| Formula | Space group | Case | Functional | Remark | Result |
|---|---|---|---|---|---|
| 4H-silicon carbide | - | O replacing C complexed with B replacing Si, energetically preferred configuration in each charge state | DD-r2SCAN | not checked against measurements | relaxation volume (charge 0) -5.6 Å³; slope of the formation energy with tensile biaxial strain in the (001) plane (charge 0) 88 meV/%; slope of the formation energy with tensile strain under uniaxial stress along [100] (charge 0, minimum over orientations) -13 meV/%; slope of the formation energy with tensile strain under uniaxial stress along [100] (charge 0, maximum over orientations) 132 meV/% |
| diamond cubic silicon | Fd-3m, #227 | substitutional Sn complexed with substitutional C, energetically preferred configuration in each charge state | DD-r2SCAN | - | relaxation volume (charge 0) -12.4 Å³; slope of the formation energy with tensile biaxial strain in the (001) plane (charge 0) 97 meV/%; slope of the formation energy with tensile strain under uniaxial stress along [110] (charge 0, minimum over orientations) 38 meV/%; slope of the formation energy with tensile strain under uniaxial stress along [110] (charge 0, maximum over orientations) 52 meV/% |
| monoclinic HfO2 | P21/c | C on O's site next to interstitial Cu, in its lowest form at each charge | DD-r2SCAN | not checked against measurements | relaxation volume (charge 0) 11.7 Å³ |